First-principles data

Compound, Symmetry, Method, Result
AmTiSbO6, P312, r2SCAN shifted to the HSE06 gap, refractive index at 589 nm (E ⊥ c) 2.08; refractive index for 589 nm light polarised parallel to the c-axis 2.04
trigonal silver manganese iridium chloride (AgMnIrCl₆), P3̄1c, r2SCAN+U shifted to the HSE06 gap, refractive index at 589 nm (E ⊥ c) 2.12; refractive index for 589 nm light polarised parallel to the c-axis 2.11
Na2BaPuBr8, P2/m, r2SCAN+rVV10 shifted to the HSE06 gap, refractive index n for 589 nm light polarised at 32° to the c axis 1.88; RI at 589 nm (vibration direction 34° from a) 2.01; refractive index at 589 nm for light polarized along b 2.05
Pb2Te2O7, Cm, r2SCAN shifted to the HSE06 gap, refractive index approximately perpendicular to (001) at a wavelength of 589 nm 2.15; refractive index at 589 nm for light polarized along b 2.16; RI at 589 nm (vibration direction 7° from a) 2.23
monoclinic RbMgAsS₃, P2₁/m, r2SCAN+rVV10 shifted to the HSE06 gap, refractive index for 589 nm light polarised parallel to the c-axis 2.31; refractive index at 589 nm normal to the bc plane 2.83; refractive index at 589 nm for light polarized along b 3.19
orthorhombic potassium calcium cadmium antimonide (KCa₂Cd₂Sb₃), Pnma, r2SCAN+rVV10 shifted to the HSE06 gap, refractive index along the a axis at 589 nm 3.99; refractive index at 589 nm for light polarized along b 4.01; refractive index for 589 nm light polarised parallel to the c-axis 4.19
triclinic (NH₄)₂Co[B₆O₇(OH)₆]₂·4H₂O, P1̄, r2SCAN+U+rVV10 shifted to the HSE06 gap, RI at 589 nm (vibration direction 38° from a) 1.50; refractive index n for 589 nm light polarised at 27° to the c axis 1.56; refractive index at 589 nm for light polarized at 35° to b 1.56
AcTh2GeN5, I4/mcm, r2SCAN shifted to the HSE06 gap, refractive index at 589 nm (E ⊥ c) 2.83; refractive index for 589 nm light polarised parallel to the c-axis 2.78